Computed values

## the gas-phase dissociation AsMe2(OtBu) → AsMe2 + OtBu
B2GP-PLYP-D3(BJ)//ωB97X-D3(BJ) results
remark: not checked against measurements
bond dissociation energy at 0 K: 3.18 eV

## gas-phase dissociation VPhCl3 → VCl3 + Ph
ωB97M-V//ωB97X-D3(BJ) results
remark: not checked against measurements
bond dissociation energy at 0 K: 2.07 eV

## cleavage of the Mn(CF₃)(CO)₄–CO bond in gas-phase Mn(CF₃)(CO)₅
ωB97M-V//ωB97X-D3(BJ) results
remark: not checked against measurements
bond dissociation energy at 0 K: 1.40 eV

## gas-phase dissociation V(SiMe3)Cl3 → VCl3 + SiMe3
r2SCAN-D4//ωB97X-D3(BJ) results
remark: not checked against measurements
bond dissociation energy at 0 K: 1.75 eV

## the gas-phase dissociation SiCl3(OAc) → SiCl3 + OAc
CCSD(T)//ωB97X-D3(BJ) results
remark: not checked against measurements
bond dissociation energy at 0 K: 5.10 eV

## the gas-phase dissociation SiCl2(NMe2)2 → SiCl(NMe2)2 + Cl
CCSD(T)//ωB97X-D3(BJ) results
remark: not checked against measurements
bond dissociation energy at 0 K: 4.93 eV

## the gas-phase dissociation Zr(NMe2)3(OSiH3) → Zr(NMe2)3 + SiH3O
PBE0-D3(BJ)//ωB97X-D3(BJ) results
remark: not checked against measurements
bond dissociation energy at 0 K: 5.67 eV

## the gas-phase dissociation La(OAc)3 → La(OAc)2 + OAc
ωB97M-V//ωB97X-D3(BJ) results
remark: not checked against measurements
bond dissociation energy at 0 K: 6.11 eV

## the gas-phase dissociation Cu(hfac)2 → Cu(hfac) + hfac, hfac: hexafluoroacetylacetonato
ωB97M-V//ωB97X-D3(BJ) results
remark: not checked against measurements
bond dissociation energy at 0 K: 3.15 eV

## gas-phase dissociation NbCl5(NMe3) → NbCl4(NMe3) + Cl
r2SCAN-D4//ωB97X-D3(BJ) results
remark: not checked against measurements
bond dissociation energy at 0 K: 2.98 eV

## gas-phase dissociation Pt(CO)3(NMe3) → Pt(CO)2(NMe3) + CO
B2GP-PLYP-D3(BJ)//ωB97X-D3(BJ) results
remark: not checked against measurements
bond dissociation energy at 0 K: 0.77 eV

## gas-phase dissociation VH(OEt)3 → V(OEt)3 + H
PBE0-D3(BJ)//ωB97X-D3(BJ) results
remark: not checked against measurements
bond dissociation energy at 0 K: 2.07 eV

## cleavage of the GeF₄–NH₃ bond in gas-phase GeF₄(NH₃)
CCSD(T)//ωB97X-D3(BJ) results
remark: not checked against measurements
bond dissociation energy at 0 K: 0.67 eV

## gas-phase dissociation BMe3(NHMe2) → BMe2(NHMe2) + CH3
B2GP-PLYP-D3(BJ)//ωB97X-D3(BJ) results
remark: not checked against measurements
bond dissociation energy at 0 K: 4.00 eV

## gas-phase dissociation Cr(C2Me2)(CO)4 → Cr(C2Me2)(CO)3 + CO, C2Me2: 2-butyne
PBE0-D3(BJ)//ωB97X-D3(BJ) results
remark: not checked against measurements; a ground state's spin is unsure
bond dissociation energy at 0 K: 1.91 eV

## gas-phase dissociation Ti(tBu)(OMe)3 → Ti(tBu)(OMe)2 + OCH3
B2GP-PLYP-D3(BJ)//ωB97X-D3(BJ) results
remark: not checked against measurements
bond dissociation energy at 0 K: 4.69 eV

## the gas-phase dissociation SnH3(OSiMe3) → SnH2(OSiMe3) + H
CCSD(T)//ωB97X-D3(BJ) results
remark: not checked against measurements
bond dissociation energy at 0 K: 3.18 eV

## gas-phase dissociation CoCp(thf) → Co(thf) + Cp, thf: tetrahydrofuran
ωB97M-V//ωB97X-D3(BJ) results
remark: not checked against measurements
bond dissociation energy at 0 K: 3.37 eV

## gas-phase dissociation MgCp(OSiMe3) → Mg(OSiMe3) + Cp
ωB97M-V//ωB97X-D3(BJ) results
remark: not checked against measurements
bond dissociation energy at 0 K: 3.61 eV

## gas-phase dissociation Pt(MeCp)HMe2 → Pt(MeCp)HMe + CH3
ωB97M-V//ωB97X-D3(BJ) results
remark: not checked against measurements
bond dissociation energy at 0 K: 2.33 eV

## gas-phase dissociation Sn(OH)(iPr-amd) → Sn(OH) + iPr-amd, iPr-amd: N,N'-diisopropylacetamidinato
r2SCAN-D4//ωB97X-D3(BJ) results
remark: not checked against measurements
bond dissociation energy at 0 K: 3.45 eV